Q: What does r2SCAN give for the (001) surface of Y7MoSi8O28 (space group P1)?
A: The surface energy is 1.11 J/m².

Task: estimate the r2SCAN+U result for hollandite-type MnO₂.
Answer: shear modulus 51 GPa and Young's modulus 136 GPa

Q: What does r2SCAN+U give for the (110) surface of SrNiSi2O6 (space group C2/c) (on: cation) (remark: with the H2O split)?
A: The adsorption energy of H2O on a metal or metalloid ion is -1.80 eV and the adsorption energy of CO on a metal or metalloid ion less that of H2O is 1.44 eV.

Task: estimate the r2SCAN result for Al₆Zr₇Sc (space group P-6m2).
Answer: shear modulus 84 GPa and Young's modulus 200 GPa

Q: What does a hydrogen-like model (on r2SCAN's band mass) give for Na replacing Sr in Nb₂SrO₄ (space group Pbcm) (remark: a hydrogen-like estimate)?
A: The defect's acceptor level, above the valence-band top is 0.07 eV and the defect's deepest level, from the nearer band edge is 0.07 eV.

Task: estimate the r2SCAN result for Al₁₀MgLi₈O₂₀ (space group P-1).
Answer: volume 8.2 Å³ per atom

Task: estimate the PBEsol result for Nb₆Zr₁₂Hf₈CaN₂₇ (space group Fm-3m).
Answer: bulk modulus 281 GPa

Q: What does HSE06 give for SnMgTlCsO₄ (space group R3)?
A: The net magnetic moment is 0.00 μB per atom.

Q: What does r2SCAN+rVV10 give for Ni₃Ca₂ (space group P-3m1) (remark: the magnetic order is undecided)?
A: The largest atomic moment is 0.37 μB, the magnetisation is 0.06 T, the size of the spin polarisation at Fermi level is 29 % and the lead of parallel spins over the best other order is 1 meV per magnetic atom.

Q: What does r2SCAN+rVV10 give for Hg₁₀GdLiSe₄S₈ (space group P1)?
A: The volume is 25.3 Å³ per atom.

Q: What does r2SCAN give for SbB₄As₃O₁₆ (space group P-4)?
A: The shear modulus is 41 GPa and the Young's modulus is 97 GPa.

Q: What does r2SCAN+U give for Mg8Ni15PdO24 (space group Cmm2)?
A: The net magnetic moment is 0.00 μB per atom.

Q: What does BEEF-vdW give for Lu2NiGe6 (space group C2/m)?
A: The density is 8.23 g/cm³, the energy above competing phases is -8 meV/atom and the states at Fermi level is 0.26 per eV per atom.

Task: estimate the r2SCAN result for CuAc₂O₄ (space group I4/mmm).
Answer: shear modulus 71 GPa and Young's modulus 183 GPa

Q: What does r2SCAN give for VMg₂BiO₆ (space group Cmcm)?
A: The formation energy is -2.48 eV per atom.

Q: What does r2SCAN give for CaNi35Zn22Ge6 (space group Cmmm)?
A: The density is 8.75 g/cm³, the energy above competing phases is 78 meV/atom, the cohesive energy is 3.65 eV/atom and the states at Fermi level is 0.48 per eV per atom.